DFT results

At the HSE06 on r²SCAN geometries level, an In atom (bonded to 5 O at 2.04 to 2.29 Å) in amorphous InGaZnO4 of low density (5.24 g/cm³) (defect-free, quenched sample 3) (remark: such values missed their lab check, which had only other elements; a learned potential made the glass; the sign means little, as η is near 1) shows a quadrupole coupling constant C_Q of ¹¹⁵In of 152 MHz.